We ran r2SCAN meta-GGA on Ta2RhZn in P4/nmm, no. 129 (non-spin-polarized) and found that its average volume per atom is 15.8 Å³ per atom.

We ran r2SCAN+U+rVV10 on W3O8 in Cmmm, no. 65 and found that its density is 7.63 g/cm3 and its density of states at the Fermi level is 0.079 per eV per atom.

When AlZr3N5 in C2/m, no. 12 is calculated with r2SCAN+rVV10, the net magnetization is 0.00 Bohr magnetons per atom.

We ran GW (G0W0@r2SCAN) on RbLi(NO3)2 in P2_12_12_1, no. 19 (start: r²SCAN) and found that its theoretical electronic band gap is 8.13 eV.